According to DFT-r2SCAN, TiRu4Si3 (Pmmm) has a real dielectric function ε1(633 nm) of 18 and an imaginary part of the dielectric constant at a wavelength of 633 nm of 19.

At the DFT-r2SCAN level, AuIn8Bi2 (C2/m, monoclinic) shows a real dielectric function ε1(633 nm) of -22 and an imaginary part of the dielectric constant at a wavelength of 633 nm of 25.

At the DFT-r2SCAN level, Y3InC (Pm-3m) shows a real dielectric function ε1(633 nm) of 9.7 and an imaginary part of the dielectric constant at a wavelength of 633 nm of 16.

According to DFT-r2SCAN, Hf2SnC (R-3m) has a real dielectric function ε1(633 nm) of 1.9 and an imaginary part of the dielectric constant at a wavelength of 633 nm of 15.

At the DFT-r2SCAN level, SrRu4P12 (Im-3, cubic) shows a real dielectric function ε1(633 nm) of 14 and an imaginary part of the dielectric constant at a wavelength of 633 nm of 4.1.

According to DFT-r2SCAN, Ca2YMg2 (Cmmm, orthorhombic) has a real dielectric function ε1(633 nm) of -7.5 and an imaginary part of the dielectric constant at a wavelength of 633 nm of 9.2.

At the DFT-r2SCAN level, Zr2Ni3Ga (P63/mmc, hexagonal) shows a real dielectric function ε1(633 nm) of -3.4 and an imaginary part of the dielectric constant at a wavelength of 633 nm of 26.

At the DFT-r2SCAN level, PtAu5 (C2/m, monoclinic) shows a real dielectric function ε1(633 nm) of -9.0 and an imaginary part of the dielectric constant at a wavelength of 633 nm of 13.

At the DFT-r2SCAN level, Y4GaAl12 (Im-3m, cubic) shows a real dielectric function ε1(633 nm) of -16 and an imaginary part of the dielectric constant at a wavelength of 633 nm of 34.

At the r2SCAN+rVV10 level, La2GeBi (Cmcm, orthorhombic) shows a real dielectric function ε1(633 nm) of 7.5 and an imaginary part of the dielectric constant at a wavelength of 633 nm of 14.

According to DFT-r2SCAN, MgAuZn4 (F-43m, cubic) has a real dielectric function ε1(633 nm) of -17 and an imaginary part of the dielectric constant at a wavelength of 633 nm of 45.

According to DFT-r2SCAN, Pd2AuZn (Fm-3m, cubic) has a real dielectric function ε1(633 nm) of -6.4 and an imaginary part of the dielectric constant at a wavelength of 633 nm of 17.

According to DFT-r2SCAN, Zn4Ga4Sn (C2/m, monoclinic) has a real dielectric function ε1(633 nm) of -36 and an imaginary part of the dielectric constant at a wavelength of 633 nm of 28.

At the DFT-r2SCAN level, Rh2AgSn2 (P4/mbm, tetragonal) shows a real dielectric function ε1(633 nm) of 2.8 and an imaginary part of the dielectric constant at a wavelength of 633 nm of 17.

According to DFT-r2SCAN, Ba4PtAg3 (Pmm2, orthorhombic) has a real dielectric function ε1(633 nm) of -2.4 and an imaginary part of the dielectric constant at a wavelength of 633 nm of 10.

At the r2SCAN+rVV10 level, Au2BiSb2 (R-3m, rhombohedral) shows a real dielectric function ε1(633 nm) of -7.5 and an imaginary part of the dielectric constant at a wavelength of 633 nm of 22.